Calculated properties

rev-vdW-DF2 with HSE06 band edges run on ordered In0.25Al0.75As [P-43m], Sr-on-In substitution (SrIn), ordered compound, μ_i set to the pure elements (remark: not checked against measurements) finished: defect formation energy at mid-gap = 0.47 eV, stable charge state q at midgap E_F = -1 e